Computed values

When a vacuum-separated Hf$_{0.5}$Zr$_{0.5}$O$_{2}$ (100) slab containing 6 cation planes and constructed from the non-centrosymmetric orthorhombic structure (space group Pca2_1) (c as the polar axis, Hf layers alternating with Zr layers, each surface carrying 2 adsorbed NH$_{3}$ per 26 Å²) is calculated with r²SCAN+rVV10 (remark: not checked against measurements), the relaxation of the metal-layer spacing d_2,3 compared with the bulk crystal (first layer on the positive side of the polarization) is 0.9 %, the relaxation of the metal-layer spacing d_3,4 compared with the bulk crystal (first layer on the positive side of the polarization) is 0.5 %, the relaxation of the metal-layer spacing d_4,5 compared with the bulk crystal (first layer on the positive side of the polarization) is 1.0 % and the relaxation of the metal-layer spacing d_5,6 compared with the bulk crystal (first layer on the positive side of the polarization) is 3.3 %.